DFT results

Compound  Symmetry  System  Method  Remark  Result
As2OS2  P21/c  (010) surface, against: water  band alignment (HSE06, as a correction to r2SCAN+rVV10)  -  HER driving force of conduction-band electrons at pH 7 from HSE06 0.87 eV; HSE06 driving force for water oxidation at pH 7 1.16 eV; minimum HSE06 band-edge margin of the lowest-energy surface for straddling the water redox potentials at neutral pH 0.87 eV
(010) AlSi7C7N surface  Pmn21  -  band alignment (HSE06, as a correction to r2SCAN+rVV10)  from the mean of two faces 0.3 eV apart; about 0.3 eV more on a face of like energy  HER driving force of conduction-band electrons at pH 7 from HSE06 1.27 eV